Calculated properties

Crystal & Case & Functional & Remark & Result & experiment \\
\hline
TiPdGe on AlN(000-1) & - & r²SCAN with HSE06 band edges & this method failed its lab check & electron barrier 1.41 eV; hole barrier 4.20 eV & - \\
P6/mmm ThNi2(0001) on P42/nmc ZrO2(101) & - & r²SCAN+rVV10 with HSE06 band edges & this method failed a lab check: a barrier's change between two metals on one substrate & electron barrier 1.45 eV; hole barrier 4.24 eV & - \\
a-Al0.5Zr0.5O1.27N0.32 gate dielectric on 1L-MoSe2 & - & r²SCAN with hybrid band edges & a learned potential made the glass; this method failed its lab check & electron barrier 1.454 eV; hole barrier 1.669 eV & - \\
Ta on InP(001) & - & r²SCAN with HSE06 band edges & this method failed a lab check: a barrier's change between two contacts on one III–V crystal; this method failed a lab check: a barrier's change between two nitrides or other such compounds on Si or Ge & electron barrier 0.35 eV; hole barrier 0.99 eV & - \\
WC/InAlP2 (001) contact & - & r²SCAN with HSE06 band edges & this method failed a lab check: a barrier's change between two contacts on one III–V crystal; this method failed a lab check: a barrier's change between two nitrides or other such compounds on Si or Ge & electron barrier 0.99 eV; hole barrier 1.25 eV & - \\
a-Ti0.6Hf0.4O2 gate dielectric on 4H-SiC & - & r²SCAN with hybrid band edges & a learned potential made the glass; this method failed a lab check: barrier for electrons & electron barrier -0.076 eV & - \\
a-Ta0.8La0.2O1.97N0.22 gate dielectric on 1L-WSe2 & - & r²SCAN with hybrid band edges & a learned potential made the glass; this method failed its lab check & electron barrier 0.647 eV; hole barrier 2.483 eV & - \\
YSn3/CdTe (110) contact & - & r²SCAN with HSE06 band edges & this method failed its lab check & electron barrier 0.22 eV; hole barrier 1.02 eV & - \\
YCu2/CdTe (110) contact & - & r²SCAN with HSE06 band edges & this method failed its lab check & electron barrier -0.03 eV; hole barrier 1.27 eV & - \\
YCu5/Si (001) contact & - & r²SCAN with HSE06 band edges & this method failed its lab check & electron barrier 0.24 eV; hole barrier 0.88 eV & - \\
Nb3Sb/AlGaN2 (10-10) contact & - & r²SCAN with HSE06 band edges & this method failed its lab check & electron barrier 1.71 eV; hole barrier 2.47 eV & - \\
TaPd2 on β-Ga2O3(001) & - & r²SCAN with HSE06 band edges & this method failed its lab check & electron barrier 0.09 eV; hole barrier 4.10 eV & - \\
Pt (111)–1L-phosphorene interface & - & r²SCAN+rVV10 with HSE06 band edges & this method failed a lab check: a barrier's change between two contacts, against spectra & electron barrier 0.388 eV; hole barrier 1.129 eV & - \\
AuPb3/3C-SiC (110) contact & - & r²SCAN with HSE06 band edges & this method failed its lab check & electron barrier 0.61 eV; hole barrier 1.61 eV & - \\
Im-3m Li(110) on R-3m MgAl2Se4(0001) & - & r²SCAN+rVV10 with HSE06 band edges & this method failed a lab check: a barrier's change between two metals on one substrate & electron barrier -0.16 eV; hole barrier 2.12 eV & - \\
MoIr3/GaP (001) contact & - & r²SCAN with HSE06 band edges & this method failed its lab check & electron barrier 1.07 eV; hole barrier 1.16 eV & - \\
amorphous Zr1O1.71N0.19 on SiGe3 & - & r²SCAN with hybrid band edges & a learned potential made the glass; this method failed its lab check & electron barrier 1.486 eV; hole barrier 2.434 eV & - \\
Pb(001) on LiF(110) (rock salt structure) & - & r²SCAN+rVV10 with HSE06 band edges & - & electron barrier 6.07 eV & - \\
F_i at the C54-TiSi2(311)/Si(111) interface & 1.3 × 10¹⁴ atoms per square centimeter & HSE & another sort of site lies lower; an idealized interface; the same calculation in r2SCAN failed its lab check & electron barrier 0.43 eV; hole barrier 0.72 eV & - \\
LiYF4 (112) (scheelite structure) with a Ce (111) overlayer & - & r²SCAN+rVV10 with HSE06 band edges & - & electron barrier 2.63 eV & - \\
bcc Mo (100)/rhombohedral RbLaS2 (10-14) stack & - & r²SCAN+rVV10 with HSE06 band edges & this method failed a lab check: a barrier's change between two metals on one substrate & electron barrier 0.41 eV; hole barrier 3.02 eV & - \\
TaRh3/ZnO (0001) contact & - & r²SCAN with HSE06 band edges & this method failed its lab check & electron barrier -0.41 eV; hole barrier 2.91 eV & - \\
NaCl-type HoS (100)/tetragonal TeO2 (100) stack & - & r²SCAN+rVV10 with HSE06 band edges & this method failed a lab check: a barrier's change between two metals on one substrate; 4f levels left out & electron barrier 0.84 eV; hole barrier 3.29 eV & - \\
Ir/3C-SiC (110) contact & - & r²SCAN with HSE06 band edges & this method failed its lab check & electron barrier 0.95 eV; hole barrier 1.27 eV & Ir on SiC (4H): Schottky barrier for electrons = 1.35 eV (film, n-type epilayer, C-V) \\